1. InGa3BBi5 (R3m): r2SCAN+SOC formation energy 0.25 eV/atom
2. CuSiS3 (C2/m): rev-vdW-DF2 (remark: doubtful: it includes the strain energy of another functional's geometry) formation energy -0.51 eV/atom
3. CsNaCdTe2 (I-4m2): PET-OMat-S (machine-learned potential) formation energy -0.85 eV/atom
4. Rb2NbSeBr5 (I4mm): r²SCAN formation energy -1.57 eV/atom
5. CuNiSn4 (R-3m): r²SCAN formation energy -0.02 eV/atom
6. LaGa2Ge2 (P-3m1): MACE-MPA-0 (machine-learned potential) formation energy -0.45 eV/atom
7. HgZn5S3Se3 (P3m1): WC formation energy -0.61 eV/atom
8. HfCu4Ga (F-43m): MS-B86bl formation energy -0.16 eV/atom